Task: estimate the DFT-r2SCAN result for interfacial Mg in the Rh(111)/Ta-TaN(0001) coincidence interface (Ta-terminated TaN, WC structure type) (most stable solute position, Γ = 1/1.00 atoms/nm², 16:13 interface supercell, twisted by 13.9°, TaN lattice strained 1.5% and 1.5%) (remark: an idealized interface, with no sites tried inside the TaN).
Answer: shortest Mg-Rh distance from the solute 2.66 angstrom, q_Bader of the Mg solute 1.61 e and atomic volume of the Mg solute (Voronoi) 14.4 Å^3